Calculated properties

compound  symmetry  method  static relative permittivity
CaN3NbO3ScTa  No. 146  DFT-HSE06  72.0